Calculated properties

Calculations on Ti$_4$SnV$_2$O$_{15}$ (C2/c) with r²SCAN+U yield a magnetization M of 0.00 μB/atom.

With r2SCAN meta-GGA, we obtain for Fe5O8 (Cmc21) a magnetization M of 0.00 μB/atom.

With r2SCAN meta-GGA, we obtain for NaBaMgGaSe$_4$ (I$\bar{4}$) a magnetization M of 0.00 μB/atom.

Calculations on NaAlSbAs3 (Pnma) with r²SCAN+rVV10 yield a magnetization M of 0.00 μB/atom.

With HSE06 hybrid DFT, we obtain for CdPtO$_3$ (Pmma) a magnetization M of 0.00 μB/atom.

Calculations on GdLuO$_2$(O$_2$) (Cm) with r2SCAN meta-GGA yield a magnetization M of 0.00 μB/atom.

Calculations on Au2AlRhO4 (P-3m1) with r2SCAN meta-GGA yield a magnetization M of 0.00 μB/atom.

Calculations on ordered CdSe$_{0.25}$S$_{0.75}$ (R3m) with r²SCAN+rVV10 yield a magnetization M of 0.00 μB/atom.

With rev-vdW-DF2, we obtain for Pb$_2$BiAuS$_4$ (Cm) a magnetization M of 0.00 μB/atom.

With r2SCAN meta-GGA, we obtain for Y$_9$Sn$_4$Se$_{10}$ (C2/m) a magnetization M of 0.00 μB/atom.

With r2SCAN meta-GGA, we obtain for ZrSi2-type TiGe$_2$ a magnetization M of 0.00 μB/atom.

Calculations on Na3Se4 (P1) with r²SCAN+rVV10 yield a magnetization M of 0.00 μB/atom.

With r2SCAN meta-GGA, we obtain for V$_4$Be$_2$C$_5$ (R$\bar{3}$m) (remark: the magnetic order is undecided) a magnetization M of 0.00 μB/atom.

With r2SCAN meta-GGA, we obtain for FeNi2B3 (Cmcm) a magnetization M of 0.00 μB/atom.

Calculations on CaSi(BO$_3$)$_2$ (R$\bar{3}$) with r2SCAN meta-GGA yield a magnetization M of 0.00 μB/atom.

With r2SCAN meta-GGA, we obtain for Sc7Hf2TaN10 (P2/m) a magnetization M of 0.00 μB/atom.

With r2SCAN meta-GGA, we obtain for OsCuAl$_3$ (P3m1) a magnetization M of 0.00 μB/atom.

Calculations on Ta$_4$GaC$_4$ (I4/m) with GGA-PBEsol yield a magnetization M of 0.00 μB/atom.

Calculations on KCa$_3$N$_{12}$ (P6/mmm) with GGA-PBEsol yield a magnetization M of 0.00 μB/atom.

With r2SCAN meta-GGA, we obtain for PaCu$_3$ (Pmmn) a magnetization M of 0.00 μB/atom.

Calculations on LiAl$_3$GeSb$_2$ (Imm2) with r2SCAN meta-GGA yield a magnetization M of 0.00 μB/atom.

With r²SCAN+rVV10, we obtain for Ca$_4$CoHf$_5$Ti$_5$SbO$_{28}$ (P1) a magnetization M of 0.00 μB/atom.

Calculations on ordered GaTe$_{0.5}$Se$_{0.5}$ (R3m) with vdW-DF3-opt2 yield a magnetization M of 0.00 μB/atom.

Calculations on Li$_2$MgCrRe$_2$B$_6$P$_{12}$ (Cm) with HSE06 hybrid DFT yield a magnetization M of 0.00 μB/atom.